r²SCAN run on Ca3LaSbTe3 (space group P4/mmm, No. 123) finished: formation energy = -1.8 eV/atom
r2SCAN+U run on Sr2FeRuO6 (space group P4/mmm, No. 123) finished: formation energy = -2.2 eV/atom
r2SCAN+U run on MnPdF4 (space group P-421m) finished: formation energy = -2.2 eV/atom
r²SCAN run on La2Pt2Sb (space group Cmmm, No. 65) finished: formation energy = -1.3 eV/atom
r²SCAN run on MgCuSb (space group Pnma, No. 62) finished: formation energy = -0.2 eV/atom
PBEsol run on NaMnO2 (space group Cmc21, No. 36) finished: formation energy = -1.7 eV/atom
r2SCAN+U run on MgMnO2 (space group C2/m, No. 12) finished: formation energy = -2.5 eV/atom
r²SCAN run on Na2SrP4O12 (space group I-4, No. 82) finished: formation energy = -2.5 eV/atom
HSEsol run on Ba3SnO5 (space group I4/mcm, No. 140) finished: formation energy = -2.4 eV/atom
PBE run on La2Lu2Hf3O12 (space group P-1, No. 2) finished: formation energy = -3.5 eV/atom
r2SCAN+D4 run on SbTeCl (space group P3m1) finished: formation energy = -0.5 eV/atom
r²SCAN run on ZrCo2NiB2 (space group Cmmm, No. 65) finished: formation energy = -0.5 eV/atom
r²SCAN run on Ni3In2 (space group R-3m, No. 166) finished: formation energy = -0.1 eV/atom
r²SCAN run on CrP (space group Pnma) finished: formation energy = -0.6 eV/atom; vs measured: formation enthalpy = -106.7 kJ/mol (298 K, relative to red phosphorus)
r²SCAN run on RbAg3S2 (space group P-3m1, No. 164) finished: formation energy = -0.5 eV/atom
r²SCAN run on KAuTe (space group R3m, No. 160) finished: formation energy = -0.7 eV/atom